crystal	space group	case	theory	Mn site moment, m(Mn) [Bohr magnetons]
NbC	Fm-3m	Mn on Nb's site	RPBE on r²SCAN geometries	2.86